compound  space group  theory  result
TiAl3-type InPd3  No. 139  GGA-PBEsol  ρ(300 K) for 8 nm × 8 nm wire 16.3 uOhm cm
Ba2PtIrN2  Pmmm  GGA-PBEsol  ρ(300 K) for 8 nm × 8 nm wire 5.7 uOhm cm
tetragonal Ni2PSiY  No. 107  GGA-PBEsol  ρ(300 K) for 8 nm × 8 nm wire 17.4 uOhm cm
tetragonal H2LiPd  No. 123  GGA-PBEsol  ρ(300 K) for 8 nm × 8 nm wire 11.8 uOhm cm
rhombohedral H4MoTi  No. 166  GGA-PBEsol  ρ(300 K) for 8 nm × 8 nm wire 26.0 uOhm cm; phonon-limited mass resistivity at 300 K 130.4 μΩ cm g/cm³
rutile-type IrO2  -  GGA-PBEsol  ρ(300 K) for 8 nm × 8 nm wire 19.2 uOhm cm
tetragonal ScSn  No. 141  GGA-PBEsol  ρ(300 K) for 8 nm × 8 nm wire 54.3 uOhm cm
tetragonal In5IrLa  No. 123  GGA-PBEsol  ρ(300 K) for 8 nm × 8 nm wire 26.6 uOhm cm
hexagonal Ni3PPd3Si2  No. 189  GGA-PBEsol  ρ(300 K) for 8 nm × 8 nm wire 31.7 uOhm cm
trigonal Hf2MgN3  No. 164  GGA-PBEsol  ρ(300 K) for 8 nm × 8 nm wire 41.8 uOhm cm
orthorhombic Al2NiSc  No. 63  GGA-PBEsol  ρ(300 K) for 8 nm × 8 nm wire 22.5 uOhm cm
cubic AlCl3La3  No. 221  GGA-PBEsol  ρ(300 K) for 8 nm × 8 nm wire 77.0 uOhm cm
hexagonal HNiSiZr  No. 187  GGA-PBEsol  ρ(300 K) for 8 nm × 8 nm wire 35.3 uOhm cm
trigonal AsCHfTa  No. 164  GGA-PBEsol  ρ(300 K) for 8 nm × 8 nm wire 54.2 uOhm cm
tetragonal Al2GaSc  No. 123  GGA-PBEsol  ρ(300 K) for 8 nm × 8 nm wire 23.9 uOhm cm
tetragonal CaGe2NiZn  No. 119  GGA-PBEsol  ρ(300 K) for 8 nm × 8 nm wire 25.9 uOhm cm
cubic AsMgNi  No. 216  GGA-PBEsol  ρ(300 K) for 8 nm × 8 nm wire 25.5 uOhm cm
hexagonal CuTe2Zr6  No. 189  GGA-PBEsol  ρ(300 K) for 8 nm × 8 nm wire 34.1 uOhm cm
Sr2Zn2I  P63/mmc  GGA-PBEsol  ρ(300 K) for 8 nm × 8 nm wire 34.1 uOhm cm
CsSrAuHg3  P3m1  GGA-PBEsol  ρ(300 K) for 8 nm × 8 nm wire 57.5 uOhm cm
MnP-type NiSi  No. 62  GGA-PBEsol  ρ(300 K) for 8 nm × 8 nm wire 16.9 uOhm cm
tetragonal BiNa  No. 123  GGA-PBEsol  ρ(300 K) for 8 nm × 8 nm wire 25.9 uOhm cm
1T-SiTe2  No. 164  GGA-PBEsol  ρ(300 K) for 8 nm × 8 nm wire 59.9 uOhm cm
cubic IrRhSc2  No. 225  GGA-PBEsol  ρ(300 K) for 8 nm × 8 nm wire 24.9 uOhm cm
tetragonal LuTcZnZr  No. 99  GGA-PBEsol  ρ(300 K) for 8 nm × 8 nm wire 31.9 uOhm cm
rock-salt SbSc  -  GGA-PBEsol  ρ(300 K) for 8 nm × 8 nm wire 47.0 uOhm cm
LiNi2Si  Fm-3m  GGA-PBEsol  ρ(300 K) for 8 nm × 8 nm wire 14.7 uOhm cm
B2 LiPd  -  GGA-PBEsol  ρ(300 K) for 8 nm × 8 nm wire 12.5 uOhm cm
RhCd2  P4/mmm  GGA-PBEsol  ρ(300 K) for 8 nm × 8 nm wire 19.5 uOhm cm
tetragonal AuInPd2  No. 139  GGA-PBEsol  ρ(300 K) for 8 nm × 8 nm wire 14.3 uOhm cm
hexagonal Ag3SbSr2  No. 187  GGA-PBEsol  ρ(300 K) for 8 nm × 8 nm wire 45.6 uOhm cm
rhombohedral Ni3S2SbSn  No. 166  GGA-PBEsol  ρ(300 K) for 8 nm × 8 nm wire 29.5 uOhm cm